Within RPBE//rev-vdW-DF2, the reaction Co(Me-amd)* → Co* + Me-amd* on Co/Si-terminated CoSi(100) (Me-amd: N,N'-dimethylacetamidinate) (remark: this method puts whole depositions too far uphill) is found to have a ΔE$_{rxn}$ (species adsorbed separately) of 0.16 eV.